First-principles data

crystal	space group	system	functional	remark	result
awaruite (Ni<sub>3</sub>Fe)	-	Al<sub>Ni</sub>, 1/24 substitution	SevenNet-0 (machine-learned potential)	-	substitution energy -1.1 eV
GeS	Amm2	neutral H interstitial, 24-atom cell	r2SCAN	-	density of states within about 0.4 eV of the Fermi level 0.143 states/eV per atom
Al7P5As2	Cm	In substituting for Al (site 6 of 7), 1 in 21	ωB97X	doubtful: the run may have ended in a false, metastable or unconverged electronic or spin state	computed widest gap near the Fermi level 6.768 eV; computed gap between filled and empty levels 6.768 eV
trigonal InGa<sub>5</sub>N<sub>3</sub>As<sub>3</sub>	P3m1	-	revPBE0	doubtful	computed widest gap near the Fermi level 0.485 eV; computed gap between filled and empty levels 0.485 eV
Ba2Pt3PdZn4	P-4m2	neutral Zn-on-Pt antisite (4-fold site), 30-atom cell, from the pure elements	OFR2	doubtful: it includes the strain energy of another functional's geometry	formation energy 1.2 eV
monoclinic Pd<sub>5</sub>S<sub>2</sub>	C2/c	(001) slab, film 5.3 angstroms in thickness	PET-OMAD-S (machine-learned potential)	-	surface energy 0.8 J/m²
CaPd3Au2	R-3m	-	PBEsol	-	formation energy -0.4 eV per atom
orthorhombic Cu<sub>3</sub>TaSe<sub>2</sub>Te<sub>2</sub>	Cmm2	Ag<sub>Cu</sub> (site 2 of 2), 1/12 substitution	r2SCAN	-	lattice constant a 8.203 Å; lattice constant b 8.443 Å; lattice constant c 5.810 Å; mean distance from the doped site to its 6 nearest neighbours 2.811 Å; change in volume per atom 1.947 %
trigonal BaMnP<sub>2</sub>S<sub>8</sub>	P-3	-	r2SCAN	-	largest spin moment on one atom 3.170 μB
BaTiV2O8	P-3m1	(10-10) surface, 4.8 Å film	HSE06	-	mean distance to the nearest neighbour 1.736 Å; distance between the film's outermost nuclei 3.575 Å; shortest distance between two atoms 1.607 Å
monoclinic Ag<sub>2</sub>HgGeS<sub>3</sub>Te	Cm	Bi<sub>Te</sub>, 1/4 substitution	MS1	doubtful: it includes the strain energy of another functional's geometry	substitution energy 1.0 eV
4H-tin(IV) sulfide	-	Te<sub>Sn</sub>, 1/18 substitution	r²SCAN+D3(BJ)	-	substitution energy 1.9 eV
3R-silver indium oxide	-	Bi<sub>Ag</sub>, 1/7 substitution	rev-vdW-DF2	doubtful: it includes the strain energy of another functional's geometry	substitution energy 0.3 eV
Pd12AgSn3	P4/mmm	neutral B interstitial, 32-atom cell	HSE06	doubtful	density of states within about 0.4 eV of the Fermi level 0.309 states/eV per atom
tetragonal La<sub>2</sub>AgAl<sub>7</sub>	P-4m2	neutral La<sub>i</sub>, supercell size: 30 atoms, reference: pure elements	PET-OMat-S (machine-learned potential)	-	formation energy 3.3 eV
tetragonal Y<sub>2</sub>Pd<sub>4</sub>ZnSi<sub>3</sub>	P-4m2	Au<sub>Zn</sub>, 1/4 substitution	PBEsol	-	density of states within about 0.4 eV of the Fermi level 0.561 states/eV per atom